RhSbO₄ [I4₁md, tetragonal] by r²SCAN → formation energy per atom -1.30 eV atom⁻¹
PbFe₃(P₂O₇)₂ [P2₁/c, monoclinic] by r2SCAN+U and HSE06 → frequency of the strongest IR mode 1144 cm^-1, intensity of the strongest IR band 1596 km/mol, sum of infrared (IR) band intensities 16238 km/mol, highest LO frequency of the IR-active modes 1218 cm^-1
CuTaO3 [C2/m] by r2SCAN + spin-orbit coupling (remark: The undoped crystal's own electrons and holes change the coefficient by 10 μV/K or more up to 10¹⁸ per cm³ at 900 K, and the second set's often at heavier doping and lower temperature too. Those values hang on the gap, and on giving electrons and holes the same relaxation time. r2SCAN usually makes a gap too narrow. HSE06 gives these bands a gap of 2.84 eV; The holes are so heavy that they may hop rather than move in bands, which the calculation assumes) → intrinsic charge-carrier density (n_i, 900 K) 4.6e+16 cm^-3
La₂GaSbO₇ [Imma, orthorhombic], calculated at 600 K by r²SCAN → median heat-carrier MFP 7.2 nm, v_median of heat-carrying phonons 3.0 km s⁻¹, median phonon scattering time for heat-carrying modes 2.0 ps